DFT results

a ullmannite-type PdSbS(100) slab (SbS-terminated, with Pd beneath) was studied in r²SCAN, where its outer atoms move out from slab middle (S) equals -0.06 Å and its outer atoms move out from slab middle (Sb) equals 0.02 Å.
a CaPt4Au(110) slab (F-43m, cubic) (terminated by a half layer of Pt, with CaPt2Au beneath) was studied in r²SCAN, where its outer atoms move out from slab middle (Pt) equals -0.07 Å.
a NbAu(001) slab (Cmme, orthorhombic) (Au-terminated, with Nb beneath) was studied in r²SCAN, where its outer atoms move out from slab middle (Au) equals -0.05 Å.
Within r²SCAN, an Al2SiO(110) slab (I-42d, tetragonal) (Al-terminated, with SiO beneath) is found to have an outer atoms move out from slab middle (Al) of -0.48 Å.
a TaSe5(021) slab (Cmcm, orthorhombic) (Se-terminated, with Se and Se beneath) was studied in r2SCAN+rVV10, where its outer atoms move out from slab middle (Se) equals 0.21 Å.
Within r²SCAN, the (001) surface of Co2O(PO4) (I41/amd) (ending in half a plane of Co over 2 O) is found to have an outer atoms move out from slab middle (Co) of -0.64 Å.
Within r²SCAN, the (010) surface of Ru7IrO16 (Immm) (ending in 4 O over Ru7IrO8) is found to have an outer atoms move out from slab middle (O) of 0.01 Å.
The (001) surface of MgF2 (Pbcn) (ending in F over Mg) was studied in r²SCAN, where its outer atoms move out from slab middle (F) equals -0.06 Å.
A (010)-oriented surface of CaBiO(PO4) (P-1, triclinic) (O-terminated, with P beneath) was studied in r²SCAN, where its outer atoms move out from slab middle (O) equals -0.38 Å.
The (0001) surface of SrLaZn2Si2 (P-3m1) (ending in half a plane of Sr over ZnSi) was studied in r²SCAN, where its outer atoms move out from slab middle (Sr) equals -0.29 Å.
Within r²SCAN, the (001) surface of HoMgSn (I4/mmm) (ending in Ho over Sn) is found to have an outer atoms move out from slab middle (Ho) of -0.12 Å.
Within r²SCAN, a BaCoS2(001) slab (P-1, triclinic) (BaCoS2-terminated, with BaCoS2, pattern: 2 of 2 that end so beneath) is found to have an outer atoms move out from slab middle (Co) of -0.05 Å and an outer atoms move out from slab middle (Ba) of -0.18 Å.
Within r²SCAN, a BaCuSeF(101) slab (P4/nmm, tetragonal) (Ba-terminated, with CuF beneath) is found to have an outer atoms move out from slab middle (Ba) of -0.14 Å.
a MnCo(111) slab (Pm-3m, cubic) (terminated by a half layer of Co, with Mn beneath) was studied in r²SCAN, where its outer atoms move out from slab middle (Co) equals -0.08 Å.
Within r²SCAN, a Mn2FeGe3(001) slab (Cmmm, orthorhombic) (terminated by a half layer of Ge, with Mn2FeGe beneath) is found to have an outer atoms move out from slab middle (Ge) of -0.05 Å.
a TaNb5Sb2(001) slab (P-4m2, tetragonal) (terminated by a half layer of Nb, with Nb2Sb beneath) was studied in r²SCAN, where its outer atoms move out from slab middle (Nb) equals -0.17 Å.
a Ti4C3N(01-12) slab (R-3m, rhombohedral) (terminated by a half layer of C, with 2 Ti beneath) was studied in r²SCAN, where its outer atoms move out from slab middle (C) equals -0.08 Å.
a NaAlSi2O6 jadeite(100) slab (terminated by a half layer of NaAl, with O beneath) was studied in r²SCAN, where its outer atoms move out from slab middle (Na) equals 0.00 Å and its outer atoms move out from slab middle (Al) equals -1.30 Å.
Within r2SCAN+U, a MnPdTeO6(0001) slab (P-31c, trigonal) (terminated by a half layer of Mn, with 3 O beneath) is found to have an outer atoms move out from slab middle (Mn) of -0.86 Å.
a Nb2C(10-10) slab (P-3m1, trigonal) (Nb-terminated, with C beneath) was studied in r²SCAN, where its outer atoms move out from slab middle (Nb) equals -0.25 Å.
Within r²SCAN, a cubic Laves phase YRh2(100) slab (terminated by a half layer of Rh, with Y beneath) is found to have an outer atoms move out from slab middle (Rh) of -0.19 Å.
Within r²SCAN, the (01-12) surface of BiGaF6 (R-3) (ending in F over 2 F) is found to have an outer atoms move out from slab middle (F) of -0.44 Å.
Within r²SCAN, the (001) surface of Ti5TaC5 (C2/m) (ending in half a plane of Ti over TiC) is found to have an outer atoms move out from slab middle (Ti) of -0.19 Å.
an alpha-NaFeO2(10-14) slab (R-3m, rhombohedral) (O-terminated, with NaFe beneath) was studied in r2SCAN+U, where its outer atoms move out from slab middle (O) equals -0.02 Å.